First-principles data

According to TASK on r2SCAN geometries, heavily selenium-doped InN (P63mc, 6.25% of the nitrogen replaced, 2.0×10²¹ dopant atoms/cm³) (neutral dopants in a periodic supercell, undoped r2SCAN lattice parameters, without SOC) (remark: the same calculation in HSE06 missed its lab check) has a Fermi level relative to the valence band maximum of 2.546 eV, an increase in the optical gap ΔE_g,opt of 2.234 eV, a m*_opt (electrons) of 0.532 m₀ and an unscreened plasma frequency of 2.28 eV.

According to TASK on r2SCAN geometries, Ge-doped InN (P63mc, 2.78% of In sites substituted, 8.9×10²⁰ cm⁻³) (neutral dopants in a periodic supercell, undoped r2SCAN lattice parameters, without SOC) (remark: the same calculation in HSE06 missed its lab check) has a Fermi level relative to the valence band maximum of 2.055 eV, an increase in the optical gap ΔE_g,opt of 1.634 eV, a m*_opt (electrons) of 0.390 m₀ and an unscreened plasma frequency of 1.77 eV.

According to TASK on r2SCAN geometries, InAlP2 (P-4m2) with a substitutional Si concentration of 3.4×10²⁰/cm³ (3.12% of Al lattice sites) (periodically doped ordered alloy, neutral impurities, r2SCAN cell parameters from before doping, excluding SOC) (remark: the same calculation in HSE06 missed its lab check; the sampled k-points may miss some valleys) has a Fermi level relative to the valence band maximum of 2.544 eV, a m*_opt (electrons) of 0.542 m₀ and an unscreened plasma frequency of 0.930 eV.

According to TASK on r2SCAN geometries, wurtzite CdSe (P6₃mc) in which 2.78% of the Cd sites hold Ga, a dopant density of 4.9×10²⁰ cm⁻³ (ordered doping with neutral centers, lattice parameters constrained to undoped r2SCAN+rVV10 values, excluding spin-orbit coupling) (remark: the same calculation in HSE06 missed its lab check) has a Fermi level relative to the valence band maximum of 2.841 eV and an increase in the optical gap ΔE_g,opt of 0.885 eV.

According to r²SCAN, Se-doped In2O3 (Ia-3, 9.5×10²⁰ cm⁻³, 3.12% of In sites substituted) (neutral dopant in a periodic supercell, site coordinated by 6 O, undoped r2SCAN lattice parameters, site symmetry 1, without SOC) (remark: the same calculation in HSE06 missed its lab check; another form is close in energy, and other methods may prefer it) has a Fermi level relative to the valence band maximum of 2.880 eV, an increase in the optical gap ΔE_g,opt of 1.246 eV, a m*_opt (electrons) of 0.413 m₀ and an unscreened plasma frequency of 1.79 eV.

According to r²SCAN, germanium-doped cubic BN (space group F-43m), 6.25% B-site substitution, 5.3×10²¹ cm⁻³ (neutral dopants in a periodic supercell, undoped r2SCAN lattice parameters, without SOC) (remark: the same calculation in HSE06 missed its lab check; the Fermi level is uncertain) has a Fermi level relative to the valence band maximum of 5.854 eV.

At the r²SCAN level, tantalum-doped GeO2 in the rutile (P42/mnm) structure (Ta on 4.17% of Ge sites, 1.5×10²¹ Ta atoms per cm³) (neutral dopants in a periodic supercell, undoped r2SCAN lattice parameters, without SOC) (remark: the same calculation in HSE06 missed its lab check; dopant states pin the Fermi level, so the carrier count is an estimate) shows a Fermi level relative to the valence band maximum of 3.020 eV and an increase in the optical gap ΔE_g,opt of 0.621 eV.

At the LAK on r2SCAN geometries level, F_O-doped α-Ga2O3 (R-3c) at 4.17% O-site occupancy (2.6×10^21 cm^-3) (neutral dopants in a periodic supercell, undoped r2SCAN lattice parameters, without SOC) (remark: the same calculation in HSE06 missed its lab check) shows a Fermi level relative to the valence band maximum of 5.477 eV, a m*_opt (electrons) of 0.533 m₀ and an unscreened plasma frequency of 2.59 eV.

According to HSE06 on r2SCAN geometries, ZnO (P63mc) with V on 2.78% of the Zn sites (1.2×10²¹ cm⁻³) (periodic array of neutral dopants, at the undoped r2SCAN lattice, no spin-orbit coupling) (remark: this method missed its lab check) has a Fermi level relative to the valence band maximum of 3.614 eV, an increase in the optical gap ΔE_g,opt of 1.230 eV, a m*_opt (electrons) of 0.446 m₀ and an unscreened plasma frequency of 1.91 eV.

According to r²SCAN, heavily hafnium-doped GaN (P63mc, 2.78% of the gallium replaced, 1.2×10²¹ dopant atoms/cm³) (neutral dopants in a periodic supercell, undoped r2SCAN lattice parameters, without SOC) (remark: the same calculation in HSE06 missed its lab check) has a Fermi level relative to the valence band maximum of 3.688 eV, an increase in the optical gap ΔE_g,opt of 1.550 eV, a m*_opt (electrons) of 0.469 m₀ and an unscreened plasma frequency of 1.89 eV.

According to TASK on r2SCAN geometries, Zn2SnO4 (P4122) with Ta replacing 25% of the Sn atoms, i.e. 3.1×10²¹ Ta atoms per cm³ (neutral dopants in a periodic supercell, undoped r2SCAN lattice parameters, without SOC) (remark: the same calculation in HSE06 missed its lab check; the band is ill-defined, so it's taken as rigid; the Fermi level is uncertain; dopant states pin the Fermi level, so the carrier count is an estimate) has a Fermi level relative to the valence band maximum of 4.625 eV and an increase in the optical gap ΔE_g,opt of 1.726 eV.

At the r²SCAN level, wurtzite CdS (P6₃mc) in which 1.39% of the Cd sites hold Al, a dopant density of 2.8×10²⁰ cm⁻³ (ordered doping with neutral centers, lattice parameters constrained to undoped r2SCAN+rVV10 values, excluding spin-orbit coupling) (remark: the same calculation in HSE06 missed its lab check) shows a Fermi level relative to the valence band maximum of 2.328 eV, an increase in the optical gap ΔE_g,opt of 0.759 eV, a m*_opt (electrons) of 0.305 m₀ and an unscreened plasma frequency of 1.12 eV.

According to TASK on r2SCAN geometries, heavily chlorine-doped GaN (P63mc, 2.78% of the nitrogen replaced, 1.2×10²¹ dopant atoms/cm³) (neutral dopants in a periodic supercell, undoped r2SCAN lattice parameters, without SOC) (remark: the same calculation in HSE06 missed its lab check; the Fermi level is uncertain) has a Fermi level relative to the valence band maximum of 4.633 eV and an increase in the optical gap ΔE_g,opt of 1.953 eV.

According to LAK on r2SCAN geometries, Re-doped β-Ga2O3 (C2/m, 8.33% of Ga sites substituted, 3.2×10²¹ cm⁻³) (periodically repeated neutral dopants, site with 6 O neighbors, r2SCAN lattice constants of the pristine host, no SOC) (remark: the same calculation in HSE06 missed its lab check; the band is ill-defined, so it's taken as rigid; dopant states pin the Fermi level, so the carrier count is an estimate) has a Fermi level relative to the valence band maximum of 4.050 eV and an increase in the optical gap ΔE_g,opt of 0.790 eV.

According to HSE06 on r2SCAN geometries, GaAlAs2 (P-4m2) with Te on 3.12% of the As sites (6.8×10²⁰ cm⁻³) (ordered alloy, periodic array of neutral dopants, at the undoped r2SCAN lattice, no spin-orbit coupling) (remark: this method missed its lab check; the sampled k-points may miss some valleys) has a Fermi level relative to the valence band maximum of 2.202 eV, an increase in the optical gap ΔE_g,opt of 0.335 eV, a m*_opt (electrons) of 0.323 m₀ and an unscreened plasma frequency of 1.71 eV.